Simulation summary

Within PBEsol, Cu5 Fe1 Se6 (P3m1) (-3% biaxial strain parallel to (0001)) (remark: doubtful) is found to have a strain-induced change in total energy of 9.647 meV per atom. Within LDA, N1 Si1 W1 Zr1 (R3m) (under an applied pressure of 5 GPa) is found to have a unit-cell parameter a of 3.142 angstrom, a c lattice constant of 18.83 angstrom, a density of 9.811 g/cm³, an average nearest-neighbour interatomic distance of 2.241 angstrom, a shortest Si nearest-neighbour distance of 2.588 angstrom and a largest Si–ligand distance in the first coordination shell of 2.813 angstrom. Al1 As3 Ga1 In1 (Cm) ([001] axis strained uniaxially by +1%) was studied in PBEsol, where its unit-cell parameter a equals 13.60 angstrom, its b equals 4.091 angstrom, its c lattice constant equals 5.867 angstrom, its density equals 4.920 g/cm³, its average nearest-neighbour interatomic distance equals 2.482 angstrom and its shortest As nearest-neighbour distance equals 2.452 angstrom. Al1 Ni1 Ru1 Ti1 (P4mm) was studied in RPBE (remark: doubtful: it includes the strain energy of another functional's geometry), where its enthalpy of formation equals -0.62 eV/atom. Li1 O5 P1 V1 (Aem2) was studied in r²SCAN, where its net magnetization equals 0.12 μB per atom. Within r²SCAN, C1 N1 Ta1 Ti1 (P4/mmm) is found to have a density of states within about 0.2 eV of the Fermi energy of 0.333 states/eV per atom and a mean magnitude of the group velocity on the Fermi surface of 8.328 10⁵ m/s. Heusler MnCo2Ge was studied in PBEsol, where its density of states within about 0.2 eV of the Fermi energy equals 0.313 states/eV per atom, its mean magnitude of the group velocity on the Fermi surface equals 5.140 10⁵ m/s, its spin polarization P close to the Fermi level equals 96.85 % and its max. atomic spin moment ms equals 2.994 Bohr magnetons. Measurements on MnCo2Ge (Fm-3m) find an ordered moment of 3.6 μB (L21, for Mn). Within SevenNet-0 (machine-learned potential), Co4 Ge1 Si3 (R3) is found to have a volume of 11.2 Å3/atom. Cu1 F1 Ge1 P1 (P4/mmm) was studied in r²SCAN, where its enthalpy of formation equals -0.58 eV/atom. ScCu2GaO4 (P-3m1) (-3% biaxial strain in the (0001) plane) was studied in PBE, where its unit-cell parameter a equals 3.040 angstrom, its c lattice constant equals 11.66 angstrom, its density equals 5.440 g/cm³, its average nearest-neighbour interatomic distance equals 1.903 angstrom, its shortest Ga nearest-neighbour distance equals 2.025 angstrom and its largest Ga–ligand distance in the first coordination shell equals 2.025 angstrom. Within optB88-vdW, Ir5 Ru1 (C2/m) is found to have a density of states within about 0.2 eV of the Fermi energy of 0.876 states/eV per atom. C5 Hf1 Ta4 (R-3m) (+0.5% biaxial strain parallel to (0001)) was studied in PBEsol, where its density of states within about 0.2 eV of the Fermi energy equals 0.270 states/eV per atom, its strain-induced change in total energy equals 1.089 meV per atom and its mean in-plane stress σ∥ (positive = tensile) equals 3.149 GPa. Within PBE, Suzuki phase Na6CdCl8 is found to have a unit-cell parameter a of 11.41 angstrom, a density of 2.389 g/cm³ and an average nearest-neighbour interatomic distance of 2.770 angstrom. Mo3 S8 W1 (P-6m2) (-0.8% biaxial strain parallel to (0001)) was studied in GFN1-xTB (tight binding) (remark: doubtful: it relaxed to a cell whose proportions differ from the given one's by over 8%), where its calculated smallest direct gap equals 0.971 eV. Ag6 Cu1 Li1 O4 (C2) (+1% biaxial strain parallel to (010)) was studied in PBE, where its largest O–ligand distance in the first coordination shell equals 2.170 angstrom and its strain along the (010) plane normal equals -1.454 %. Within rev-vdW-DF2, Cd1 Ge2 S4 Zn1 (P4mm) (under an applied pressure of 3 GPa) is found to have a volume of 19.8 Å3/atom.